{"compound": "hydroxylated α-Al₂O₃(0001) with 15.3 bridging OH/nm²", "system": "reaction OH* + aniline → NHPh* + H2O (surface group's replacement), 1.37 nm² cell", "method": "r2SCAN+rVV10", "remark": "not checked against measurements; a higher saddle may lie on the way; a lower path may exist; the path ends above the lowest product, and the step's own rise may be far lower; the product isn't quite the equation's", "energetic span δE, max(Ej − Ei) with state j after state i, desorption included [eV]": 3.44}
{"compound": "hydroxylated monoclinic HfO2(-111), with 2.3 terminal OH and 2.3 bridging OH per nm²", "system": "reaction O-H* + TaCl5 → O-TaCl4* + HCl (first ligand exchange), 1.31 nm² cell", "method": "HSE06-D3(BJ)//r2SCAN+rVV10", "remark": "r2SCAN+rVV10 missed its lab check on barriers; other bonds change too; the path ends above the lowest product, and the step's own rise may be far lower; the saddle may be that of another motion", "energetic span δE, max(Ej − Ei) with state j after state i, desorption included [eV]": 1.92}
{"compound": "fluorinated w-ZnO(10-10) (11.9 F/nm²)", "system": "ligand transfer F* + Ga(CH3)3 → CH3* + GaF(CH3)2, which hands CH3 to a top Zn atom (originally bonded to 4 F and 1 O), 1.34 nm² cell", "method": "RPBE//r2SCAN+rVV10", "remark": "r2SCAN+rVV10 missed its lab check on barriers; a higher saddle may lie on the way; a lower path may exist; a more strongly bound state lies off this path; the barrier may be largely the molecule's release from another site; the surface is metastable, as it has a lower form", "highest overall barrier between any state and a later state, with the desorption step counted [eV]": 0.63}
{"compound": "α-quartz SiO₂(10-10) with 7.6 vicinal silanols per nm²", "system": "etch step (*O)Si(OH)3 + H2O(g) + H2O(g) → *OH + H2O(g) + Si(OH)4(g) (H2O breaking the last Si-O back bond, with a second H2O as the proton's relay; once the site has reacted with 2 H2O), 1.31 nm² cell", "method": "HSE06-D3(BJ)//r2SCAN+rVV10 with a CCSD(T) cluster correction", "remark": "r2SCAN+rVV10 missed its lab check on barriers; a better way to the gas may need less; a higher saddle may lie on the way; other bonds change too", "maximum energy increase from any state to any later state along the reaction path, counting desorption [eV]": 2.25}